DFT results

F1 K5 O27 V10 (Pm), gap: HSE06, wavelength: 589, thickness: 500; r2SCAN with independent particles and HSE06's gap, at 589 nm; refractive index at 589 nm, if that lies below the direct gap: 2.10; birefringence at 589 nm, if that lies below the direct gap: 0.145
Ca7 Li2 Mg12 P12 S2 (P3m1), gap: G0W0, wavelength: 589, thickness: 500; r2SCAN with independent particles and G0W0's gap, at 589 nm; refractive index at 589 nm, if that lies below the direct gap: 2.59; birefringence at 589 nm, if that lies below the direct gap: 0.037
YAu8Sc7S16 (Pm), gap: HSE06, wavelength: 589, thickness: 500; r2SCAN with independent particles and HSE06's gap, at 589 nm; refractive index at 589 nm, if that lies below the direct gap: 3.05; birefringence at 589 nm, if that lies below the direct gap: 0.402
Ga1 Mn1 S4 Sc1 (Pnma), gap: HSE06, wavelength: 589, thickness: 500; r2SCAN with independent particles and HSE06's gap, at 589 nm; refractive index at 589 nm, if that lies below the direct gap: 2.64; birefringence at 589 nm, if that lies below the direct gap: 0.120
Cu3 Hf2 Li5 O12 Ti2 (C2), gap: HSE06, wavelength: 589, thickness: 500; r2SCAN with independent particles and HSE06's gap, at 589 nm; refractive index at 589 nm, if that lies below the direct gap: 2.25; birefringence at 589 nm, if that lies below the direct gap: 0.147
O6 Rb1 Sc2 Ta1 (R-3), gap: HSE06, wavelength: 589, thickness: 500; r2SCAN with independent particles and HSE06's gap, at 589 nm; refractive index at 589 nm, if that lies below the direct gap: 1.80; birefringence at 589 nm, if that lies below the direct gap: 0.176
cubic pyrochlore Cd2Nb2O7, gap: HSE06, wavelength: 589, thickness: 500; r2SCAN with independent particles and HSE06's gap, at 589 nm; refractive index at 589 nm, if that lies below the direct gap: 2.36; birefringence at 589 nm, if that lies below the direct gap: 0.000